Simulation summary

crystal  system  theory  remark  principal value of A(⁶⁹Ga) closest to zero [MHz]  ⁶⁹Ga A-tensor eigenvalue of intermediate magnitude [MHz]  ⁶⁹Ga principal hyperfine coupling constant (largest in magnitude) [MHz]
wurtzite gallium nitride  complex formed by a Mn dopant on a Ga site and a Sn dopant on a Ga site (MnGa–SnGa), charge 0, spin 5/2, about C1 symmetry, nucleus: Ga with 4 N at 1.90 to 1.98 Å, 3.23 Å from the atom with the most spin, the lower in isotropic coupling's size of 2 such  HSE06  the isotropic part lacks core polarization  7.87  8.55  10.2
β-gallium oxide  Sr dopant on a Ga site (SrGa), charge 0, spin 1/2, on the Ga site with 6 O at a mean 2.00 Å, about C1 symmetry, nucleus: Ga with 6 O at 1.93 to 2.08 Å, 3.25 Å from the atom with the most spin  HSE06  a lower, rearranged state exists; the isotropic part lacks core polarization  -26.6  -27.4  -27.9